[LAK on r2SCAN geometries] amorphous mixed oxide of indium, gallium and zinc in the atomic proportions 1:2:1, O atom (bonded to 1 In, 2 Ga and 1 Zn; 2.98 Å from the defect) at interstitial H (charge -1; as a hydroxyl; nearest metals Zn at 2.3 Å, Zn at 2.4 Å, Ga at 2.5 Å, In at 2.7 Å and In at 3.0 Å) (remark: such values missed their lab check; a learned potential made the glass; metals trap two of the electrons, and in HSE06 such forms are almost never as stable as charge +1): nuclear quadrupole coupling constant C_Q of ¹⁷O = 3.65 MHz
[optB88-vdW on rev-vdW-DF2 geometries] bare monoclinic HfO2(001), ordered monolayer of the thiol C10H5F17S (R-SH → RS* + H*, R = 1H,1H,2H,2H-perfluorodecyl, H* on a surface anion), 2.53 molecules per nm², 2 per cell (remark: this kind of calculation missed its lab check; such changes were mostly too negative): coating-induced work function change Δφ from the vacuum level shift under flat-band conditions = 0.02 eV
[DFT-r2SCAN] ZrO2 in the tetragonal P42/nmc structure with Cd replacing 3.12% of the cations, charge-balanced by vacancies on 1.56% of the O sites, stress-free, one quasi-random Zr31CdO63 cell (remark: the same calculation in r2SCAN+rVV10 missed its lab check): tr(ε^S)/3 (static, relative) = 54.4, lowest principal static dielectric constant at constant strain = 19.3, intermediate principal component of the static permittivity tensor (clamped) = 70.5, greatest principal value of the static relative permittivity tensor at zero strain change = 73.5
[HSE06 on r2SCAN+rVV10 geometries] titanium-doped ZrO2, antipolar orthorhombic phase (Pbca), dopant concentration 12.5% of cation sites, stress-free, one quasi-random Zr28Ti4O64 cell (remark: not checked against measurements): E_HOMO − E_HOMO(polar Pca2_1 phase), anion-aligned = -0.09 eV, conduction band minimum relative to that of the polar Pca21 phase (aligned at the anions) = -0.11 eV
[HSE06 on r2SCAN+rVV10 geometries] 4-layer stack of GaS in AbbA BccB AbbA BccB stacking, sites lettered from the bottom, anions in capitals (remark: not checked against measurements): computed VBM–CBM gap = 2.57 eV
[scalar-relativistic Hartree-Fock] isolated neutral Ne–Bi atom pair, lowest electronic state found, head-on collision, by centre-of-mass energy (remark: not checked against measurements; lacks spin-orbit coupling, which matters here): closest-approach distance at 1 eV = 2.429 Å, closest-approach distance at 3 eV = 2.033 Å, closest-approach distance at 10 eV = 1.603 Å, closest-approach distance at 30 eV = 1.309 Å, closest-approach distance at 100 eV = 1.030 Å
[DFT-r2SCAN] L12 ScGa3 (remark: not checked against measurements): contribution of open sheets to the total Fermi surface area = 77 %, contribution of closed electron sheets to the total Fermi surface area = 23 %
[detailed balance with unit sticking on RPBE//rev-vdW-DF2] CH3CCH on the silicon-terminated IrSi(011) surface, Miller index referred to axes b < a < c (remark: the same calculation in rev-vdW-DF2 missed its lab check on binding energies): desorption rate constant at 200 °C, log10(k/s⁻¹) = 4.8, desorption rate constant at 300 °C, log10(k/s⁻¹) = 7.1, desorption rate constant at 400 °C, log10(k/s⁻¹) = 8.7
[DFT-r2SCAN] the Os vacancy on Al-terminated CsCl-type OsAl(100), ideal cut, lowest-energy termination (remark: not checked against measurements; uses lower magnetic states in which it wasn't relaxed): harmonic transition state theory attempt frequency = 34 THz, magnitude of the imaginary frequency at the saddle point = 3.5 THz
[TASK on r2SCAN geometries] carbon-doped Si3Ge (P-4m2) containing 3.8×10²⁰ cm⁻³ of substitutional C_Ge (3.12% of that sublattice), ordered alloy, periodic array of neutral dopants, at the undoped r2SCAN lattice, no spin-orbit coupling (remark: not checked against measurements): Ω_cell × rms electron–dopant matrix element Mkk′ for k and k′ 0.57 Å⁻¹ apart at 0.21 eV from the band edge = 31 eV Å³
[RPA@PBEsol//r2SCAN+rVV10] SiH4/θ-TaN(0001) with a full monolayer of NH on the next-layer N positions, coverage 1.12 per nm², intact (remark: not checked against measurements; an idealized termination): adsorption energy, defined as E(adsorbate/surface) − E(surface) − E(free adsorbate) = -0.16 eV
[r2SCAN+rVV10] Si(100)-(2×1), with one H on each dimer atom, band of the umbrella of CH3 bonded to Al (2 modes per cell) at the reacting site after the step Si-H* + AlMe3 → Si-AlMe2* + CH4, 1.2 nm² cell (remark: the product may have lower forms): harmonic frequency ω of the band's lowest-frequency mode = 1198 cm^-1, harmonic wavenumber of the highest mode in the band = 1203 cm^-1